AuCuIn4 in P4/mmm, +1% biaxial strain in the (110) plane by HSE06 -> calculated bandgap 0.0 eV